compound, symmetry, case, theory, result
La2OSe2, #62, absolute temperature 600 K, r2SCAN+rVV10, κ-weighted median phonon group velocity for transport along the least conductive direction 1.2 km s⁻¹; median heat-carrier lifetime in the least thermally conductive direction 11 ps
BaMnO3, #185, absolute temperature 600 K, r2SCAN+U, median heat-carrier speed in the most thermally conductive direction 7.3 km s⁻¹; median relaxation time of heat-carrying phonons along the highest-κ direction 1.5 ps
Ca4NF5, Immm, at 300 K, r2SCAN, κ-weighted median phonon group velocity for transport along the least conductive direction 2.7 km s⁻¹; median heat-carrier lifetime in the least thermally conductive direction 4.7 ps
MgIn2(BO3)2, #2, absolute temperature 600 K, r2SCAN, κ-weighted median phonon group velocity for transport along the least conductive direction 1.5 km s⁻¹; median heat-carrier lifetime in the least thermally conductive direction 3.6 ps
VSb2O5, #62, absolute temperature 600 K, r2SCAN+U, κ-weighted median phonon group velocity for transport along the least conductive direction 1.1 km s⁻¹; median heat-carrier lifetime in the least thermally conductive direction 3.1 ps
SrPdIrO6, #163, absolute temperature 600 K, r2SCAN, κ-weighted median phonon group velocity for transport along the least conductive direction 1.6 km s⁻¹; median heat-carrier lifetime in the least thermally conductive direction 6.2 ps
Ba3Sc2H2O5, #139, absolute temperature 600 K, r2SCAN, median heat-carrier speed in the most thermally conductive direction 2.6 km s⁻¹; median relaxation time of heat-carrying phonons along the highest-κ direction 7.7 ps
RbInS2, #140, absolute temperature 300 K, r2SCAN+rVV10, κ-weighted median phonon group velocity for transport along the least conductive direction 1.4 km s⁻¹; median heat-carrier lifetime in the least thermally conductive direction 14 ps
CdGa4P4S, #160, absolute temperature 300 K, r2SCAN, κ-weighted median phonon group velocity for transport along the least conductive direction 2.6 km s⁻¹; median heat-carrier lifetime in the least thermally conductive direction 110 ps
Sn3IrS8, #12, absolute temperature 600 K, r2SCAN+rVV10, median heat-carrier speed in the most thermally conductive direction 2.3 km s⁻¹; median relaxation time of heat-carrying phonons along the highest-κ direction 8.9 ps
o-SiP2, #62, absolute temperature 300 K, r2SCAN+rVV10, median heat-carrier speed in the most thermally conductive direction 3.3 km s⁻¹; median relaxation time of heat-carrying phonons along the highest-κ direction 38 ps
BiSb3Se6, P21/m, at 300 K, r2SCAN+rVV10, median heat-carrier speed in the most thermally conductive direction 1.1 km s⁻¹; median relaxation time of heat-carrying phonons along the highest-κ direction 2.5 ps
Tb3ONSe2, #12, absolute temperature 300 K, r2SCAN, median heat-carrier speed in the most thermally conductive direction 1.4 km s⁻¹; median relaxation time of heat-carrying phonons along the highest-κ direction 12 ps
CdBe4Te5, I-4m2, at 600 K, r2SCAN+rVV10, κ-weighted median phonon group velocity for transport along the least conductive direction 1.9 km s⁻¹; median heat-carrier lifetime in the least thermally conductive direction 69 ps
RbBe2(BO3)F2, #155, absolute temperature 300 K, r2SCAN, κ-weighted median phonon group velocity for transport along the least conductive direction 1.5 km s⁻¹; median heat-carrier lifetime in the least thermally conductive direction 6.0 ps
Cr3MoSe8, #6, absolute temperature 600 K, r2SCAN+rVV10, κ-weighted median phonon group velocity for transport along the least conductive direction 1.3 km s⁻¹; median heat-carrier lifetime in the least thermally conductive direction 33 ps
KAs4O6I, #191, absolute temperature 300 K, r2SCAN+rVV10, κ-weighted median phonon group velocity for transport along the least conductive direction 1.8 km s⁻¹; median heat-carrier lifetime in the least thermally conductive direction 10 ps
BaMnPtO6, #149, absolute temperature 300 K, r2SCAN, κ-weighted median phonon group velocity for transport along the least conductive direction 1.5 km s⁻¹; median heat-carrier lifetime in the least thermally conductive direction 15 ps
Y3CrS6, #58, absolute temperature 300 K, r2SCAN, κ-weighted median phonon group velocity for transport along the least conductive direction 2.0 km s⁻¹; median heat-carrier lifetime in the least thermally conductive direction 9.2 ps
AsP5, Cm, at 300 K, r2SCAN+rVV10, κ-weighted median phonon group velocity for transport along the least conductive direction 1.4 km s⁻¹; median heat-carrier lifetime in the least thermally conductive direction 44 ps
MnZrSe3, #11, absolute temperature 600 K, r2SCAN+rVV10, median heat-carrier speed in the most thermally conductive direction 1.4 km s⁻¹; median relaxation time of heat-carrying phonons along the highest-κ direction 1.7 ps
Fe(PO4)F, C2/c, at 300 K, r2SCAN+U, median heat-carrier speed in the most thermally conductive direction 2.6 km s⁻¹; median relaxation time of heat-carrying phonons along the highest-κ direction 4.6 ps
Ba2GdInSe5, #36, absolute temperature 600 K, r2SCAN+rVV10, median heat-carrier speed in the most thermally conductive direction 1.3 km s⁻¹; median relaxation time of heat-carrying phonons along the highest-κ direction 5.0 ps
ZnSeO3, P21/c, at 300 K, r2SCAN, κ-weighted median phonon group velocity for transport along the least conductive direction 1.3 km s⁻¹; median heat-carrier lifetime in the least thermally conductive direction 13 ps